formula  space group  case  functional  remark  result
tetragonal Al₅Fe₃  P4/mmm  (110) face, 8.3 Å thick  DFT (r2SCAN)  doubtful  average nearest-neighbour interatomic distance 2.449 Å; distance between the top and bottom atomic planes of the slab 6.481 Å; smallest interatomic separation 2.392 Å
MgBi2O4  C2/m  (010) surface, 8.4 Å film  DFT (r2SCAN)  -  γ_surf 0.89 J/m²
RhCu3  I4/mmm  -  DFT (PBEsol)  -  average DOS within approximately ±0.4 eV of the Fermi level 0.874 states/eV per atom
tetragonal Nb₂Ti₃  I4/mmm  neutral Nb vacancy, 25-atom simulation cell  DFT (r2SCAN)  -  average nearest-neighbor outward relaxation at the defect site -0.220 Å; largest displacement of a host atom 0.428 Å
CaCuAs  P63/mmc  Te substituting for As, 1 in 8  DFT (PBEsol)  -  average DOS within approximately ±0.4 eV of the Fermi level 0.342 states/eV per atom
tetragonal CuNi₂Ru  P4/mmm  (110) face, 7.3 Å thick  DFT-LDA  doubtful  average DOS within approximately ±0.2 eV of the Fermi level 1.361 states/eV per atom
hexagonal NiZr₂AsP  P6₃/mmc  -  DFT (PBEsol)  -  lowest Γ-point phonon frequency excluding acoustic modes (imaginary reported as negative) 92.30 1/cm
tetragonal Ni₄Sr₃Sb₄  I4̄2m  La-for-Sr substitution, 1 of 9 replaced  DFT-LDA  doubtful: it includes the strain energy of another functional's geometry  substitutional energy -0.15 eV
orthorhombic NaCsC₂  Pbcm  N-for-C substitution (5-fold site), 1 of 16 replaced  mBEEF  doubtful: it includes the strain energy of another functional's geometry  substitutional energy -0.44 eV
Co2AlSi2  P-3m1  Ag substituting for Co, 1 in 12  DFT (PBEsol)  -  average DOS within approximately ±0.4 eV of the Fermi level 0.271 states/eV per atom
monoclinic ZrMnLi₂Se₄  P2/m  neutral Mn vacancy, 32-atom simulation cell  PBEsol+DMFT  not the ground state  long-time d-shell moment in the paramagnet (maximum over sites) 4.242 μ_B; largest instantaneous d-shell moment m_inst 4.318 μ_B
orthorhombic MnCrSb₂O₈  Cmmm  neutral Cr on the Sb site, 24-atom simulation cell  TM  not the ground state  net magnetic moment of the simulation cell (spin only) 15 μ_B; largest atomic spin magnetic moment 3.129 μ_B
tetragonal Al₄Ni₃Ru  P4/mmm  -  PET-OMat-S (machine-learned potential)  without LO-TO splitting  top zone-centre optical mode 386 1/cm
alpha-Ta  -  (001) face, 8.2 Å thick  hybrid DFT (HSE06)  -  average DOS within approximately ±0.2 eV of the Fermi level 0.634 states/eV per atom
monoclinic LaAcK₂S₄  P2/m  -  DD-PBE0  -  calculated largest Eg near the Fermi energy 4.227 eV; calculated energy of the lowest unoccupied state relative to the highest occupied state 4.227 eV
hexagonal K₆AsBi  P6̄m2  (112̄0) face, 11.9 Å thick  DFT (r2SCAN)  -  VBM depth below vacuum 2.58 eV
tetragonal TiHfO₄  P4/nbm  -  DFT (PBEsol)  -  average volume per atom 10.3 Å³/atom
tetragonal HgPtCs₂Br₆  I4/mmm  -  DFT (PBEsol)  doubtful  hole conductivity effective mass (directional harmonic mean) 0.173 m_e
orthorhombic Ir₁₁PdTa₄  Amm2  two dopants in close proximity  DFT (r2SCAN)  -  shortest Pd–Pd distance 2.761 Å
RuCuAl4  I4/mmm  -  DFT (r2SCAN)  -  average DOS within approximately ±0.4 eV of the Fermi level 0.433 states/eV per atom
trigonal Cu₂SrBaSi₂  P3̄m1  (112̄0) face, 6.1 Å thick  DFT (r2SCAN)  -  average DOS within approximately ±0.2 eV of the Fermi level 0.629 states/eV per atom
trigonal Ga₂Pd₂ScLa  P3̄m1  -  PET-MAD-S 1.6 (machine-learned potential)  -  bulk modulus 82 GPa
monoclinic Zn₃HgCd₂S₆  Pm  Cl-for-S substitution (site 4 of 6), x_Cl = 16.7%  rev-vdW-DF2+U  -  calculated largest Eg near the Fermi energy 0.510 eV; calculated energy of the lowest unoccupied state relative to the highest occupied state 0.000 eV
tetragonal SnAg₂BeS₄  I4̄  vanadium-for-Sn substitution, 1 of 4 replaced  PBEsol+U+SOC  -  calculated energy of the lowest unoccupied state relative to the highest occupied state 0.491 eV
orthorhombic CuRhCa₃  Pmmn  (001) face, 6.5 Å thick  r2SCAN+SOC  -  calculated band-gap energy 0.00 eV
hexagonal ZnMg₃Ca₂  P6₃/mmc  -  DFT (r2SCAN)  -  unit-cell edge length a 6.149 Å; lattice parameter c 9.411 Å
Sc8P2As2Bi3Sb  C2/m  -  PET-OMat-S (machine-learned potential)  -  transverse elastic wave velocity in the polycrystal 2.440 km/s; θD^el 284.1 K
monoclinic VSr₂N₃  C2/c  (001) face, 18.3 Å thick  rMS-RPBEl  doubtful: it includes the strain energy of another functional's geometry  γ_surf 0.83 J/m²
cubic GaInLa₂  Fm3̄m  (110) face, 13.5 Å thick  v2-sregTM  -  E_vac − EF 3.20 eV
monoclinic BiMnCuSe₃  P2₁/m  (001) face, 16.5 Å thick  DFT (PBEsol)  not the ground state  net magnetic moment μ 0.83 μB per atom
rhombohedral AlFe₄VSi₂  R3̄m  Mo-for-vanadium substitution, 1 of 4 replaced  PET-OMat-S (machine-learned potential)  -  substitutional energy 1.45 eV
orthorhombic Zn₂AuMg₅  Fmmm  neutral Mg on the Zn site, 32-atom simulation cell  hybrid DFT (HSE06)  -  average DOS within approximately ±0.4 eV of the Fermi level 0.276 states/eV per atom